r2SCAN run on missing O atom with S added, near the boundary of amorphous HfO₂ on amorphous In₂O₃, 2.4 Å from interface 1 on the amorphous In₂O₃ side (remark: one site in one model; one charge is only metastable; the glass itself may hold the carrier; the passivant doesn't stay bonded at the defect; a nearby site is lower; a lower state of another sort isn't counted; includes a wider rearrangement of the stack; the same calculation in HSE06 missed its lab check) finished: (+6/+5) charge transition level above the a-In₂O₃ VBM = 1.70 eV, (+6/+4) charge transition level above the a-In₂O₃ VBM = 1.16 eV